Within GGA-PBEsol, BeNa₂GeCl₆ (R3) is found to have a K_0 of 16 GPa.

Al₂Te₃ (R3̄) was studied in SevenNet-l3i5 (machine-learned potential), where its K_0 equals 35 GPa.

Ru₆Ti₅Sb (Immm) was studied in GGA-PBEsol, where its K_0 equals 234 GPa.

Al₄ScY₃ (P4/mmm) was studied in GGA-PBEsol, where its K_0 equals 70 GPa.

Within PET-OMat-S (machine-learned potential), ordered Hf₀.₅Ti₀.₅Zr₄In (C2/m) is found to have a K_0 of 87 GPa.

Within MACE-MPA-0 (machine-learned potential), Zn₂SrRb₂SeS₃ (Cm) is found to have a K_0 of 25 GPa.

Within PET-OMat-S (machine-learned potential), Ta5W4Al (P4/mmm) is found to have a K_0 of 217 GPa.

BeHgS2 (Pmn21) was studied in r²SCAN, where its K_0 equals 71 GPa.

CaScTaIr2 (I-4m2) was studied in GGA-PBEsol, where its K_0 equals 135 GPa.

AgAu₂Mn (I4̄m2) was studied in GGA-PBEsol, where its K_0 equals 145 GPa.

Within r²SCAN, Au₃La (P6₃/mmc) is found to have a K_0 of 86 GPa.

Within HISS, Y3Pt2Ni (P4/mmm) is found to have a K_0 of 106 GPa.

Within PET-OMat-S+D3(BJ) (machine-learned potential), Cs₃HoY₂Se₆ (C2/m) is found to have a K_0 of 38 GPa.

Cu2ZnSiTe2Se2 (P1) was studied in PET-OMAD-S (machine-learned potential), where its K_0 equals 62 GPa.

Within SevenNet-l3i5 (machine-learned potential), PdNi₇Se₈ (P3̄m1) is found to have a K_0 of 134 GPa.

Within GGA-PBEsol, Cu₂RhMg₃ (P3̄m1) is found to have a K_0 of 92 GPa.

Within GGA-PBEsol, CoY₇I₁₂ (R3̄) is found to have a K_0 of 17 GPa.

Zr₂Hf₂MgN₅ (Cm) was studied in MACE-MPA-0 (machine-learned potential), where its K_0 equals 225 GPa.

ordered PtSe₀.₅S₀.₅ (P4/mmm) was studied in SevenNet-l3i5 (machine-learned potential), where its K_0 equals 138 GPa.

Within GGA-PBEsol, AlCuSeS (Cc) is found to have a K_0 of 81 GPa.

ordered KTa₀.₅Nb₀.₅O₃ (Fm3̄m) was studied in GGA-PBEsol, where its K_0 equals 196 GPa.

Within PET-OMAD-S (machine-learned potential), LiBC (P-6m2) is found to have a K_0 of 149 GPa.

Within GGA-PBEsol, GaSc₂Y₃Se₆ (Cm) is found to have a K_0 of 71 GPa.

PdSrP (I4₁md) was studied in PET-OMAD-S (machine-learned potential), where its K_0 equals 82 GPa.

TiPd4 (I4/m) was studied in GGA-PBEsol, where its K_0 equals 201 GPa.

Within PET-OMat-S (machine-learned potential), GdCoPbSi2 (Fmm2) is found to have a K_0 of 92 GPa.

Within GGA-PBEsol, MoW₂TaP₄ (P6̄m2) is found to have a K_0 of 241 GPa.

Within MACE-MPA-0 (machine-learned potential), MoTiZr₃C₄ (Cm) is found to have a K_0 of 205 GPa.

InScY₂Na₄Se₈ (C2/m) was studied in PET-OMat-S (machine-learned potential), where its K_0 equals 38 GPa.

GaTa₄GeC₂ (P6̄m2) was studied in GGA-PBEsol, where its K_0 equals 215 GPa.

Within r²SCAN, Ag₃ZnCu₂Y₆ (I4mm) is found to have a K_0 of 71 GPa.

Within SevenNet-l3i5 (machine-learned potential), HgAg₂Pd₄ (Immm) is found to have a K_0 of 127 GPa.